First-principles data

[DFT (PBE)] α-aluminium sulfide, neutral aluminum-site vacancy (5-fold site), cell size N_atoms = 30: mean outward NN displacement Δr around the defect = -0.064 Å, maximum displacement of a host atom from its unrelaxed position = 0.927 Å
[r2SCAN+D3(BJ)] WMoS2Se2 (P1), neutral S-on-Se antisite (site 4 of 4), 24-atom cell: mean outward NN displacement Δr around the defect = -0.024 Å, maximum displacement of a host atom from its unrelaxed position = 0.026 Å
[DFT (PBE)] CsCl-type FeTi, neutral iron-site vacancy, cell size N_atoms = 32: mean outward NN displacement Δr around the defect = -0.058 Å, maximum displacement of a host atom from its unrelaxed position = 0.058 Å
[PBE+D3(BJ)] HfSSe (P3m1), neutral hafnium-site vacancy (site 1 of 4), cell size N_atoms = 36: mean outward NN displacement Δr around the defect = -0.242 Å, maximum displacement of a host atom from its unrelaxed position = 0.949 Å
[r2SCAN+D3(BJ)] GeSe6Sn2 (P-31m), neutral tin-on-selenium antisite defect, cell size N_atoms = 27: mean outward NN displacement Δr around the defect = 0.221 Å, maximum displacement of a host atom from its unrelaxed position = 0.723 Å
[DFT (PBEsol)] Li2MgMn3O8 (R-3m), neutral oxygen-site vacancy (next to 1 Li and 3 Mn), cell size N_atoms = 28: mean outward NN displacement Δr around the defect = 0.287 Å, maximum displacement of a host atom from its unrelaxed position = 1.046 Å
[DFT (PBEsol)] PbS2Ta (P6_3/mmc), neutral sulfur-site vacancy, cell size N_atoms = 32: mean outward NN displacement Δr around the defect = -0.093 Å, maximum displacement of a host atom from its unrelaxed position = 1.490 Å
[DFT (PBEsol)] Co2Fe3Ni (P4/mmm), neutral iron-on-nickel antisite defect, cell size N_atoms = 24 (remark: doubtful: the result may have an error that comes from the set-up or the analysis): mean outward NN displacement Δr around the defect = 0.001 Å
[DFT (PBEsol)] Al5TaTi2 (P4/mmm), neutral aluminum-site vacancy (next to 8 Al and 4 Ti), cell size N_atoms = 32: mean outward NN displacement Δr around the defect = -0.017 Å, maximum displacement of a host atom from its unrelaxed position = 0.046 Å
[DFT (PBEsol)] ordered ZnS0.5Se0.5 (P3m1), neutral sulfur-site vacancy, cell size N_atoms = 36: mean outward NN displacement Δr around the defect = -0.249 Å, maximum displacement of a host atom from its unrelaxed position = 0.774 Å
[DFT (PBEsol)] O8Si2TaY (I-4m2), neutral tantalum-on-silicon antisite defect (site 2 of 2), cell size N_atoms = 36: mean outward NN displacement Δr around the defect = 0.169 Å, maximum displacement of a host atom from its unrelaxed position = 0.181 Å
[DFT (PBE)] lithium arsenide (Fm-3m), neutral lithium-site vacancy (next to 8 Li), cell size N_atoms = 64: mean outward NN displacement Δr around the defect = -0.183 Å, maximum displacement of a host atom from its unrelaxed position = 0.183 Å
[PBE+D3(BJ)] HfSeTe (P3m1), neutral selenium-on-tellurium antisite defect, cell size N_atoms = 27: mean outward NN displacement Δr around the defect = -0.033 Å, maximum displacement of a host atom from its unrelaxed position = 0.037 Å
[DFT (r2SCAN)] fluorite-type NbH2 (Fm-3m), neutral H vacancy, 48-atom cell: mean outward NN displacement Δr around the defect = -0.033 Å, maximum displacement of a host atom from its unrelaxed position = 0.033 Å
[DFT (PBE)] BGaSb2 (P-4m2), neutral gallium-on-boron antisite defect, cell size N_atoms = 64: mean outward NN displacement Δr around the defect = 0.286 Å, maximum displacement of a host atom from its unrelaxed position = 0.287 Å
[DFT (r2SCAN)] stannite Cu2CdGeSe4 (I-42m), neutral Cu-on-Ge antisite, 32-atom cell: mean outward NN displacement Δr around the defect = -0.037 Å, maximum displacement of a host atom from its unrelaxed position = 0.141 Å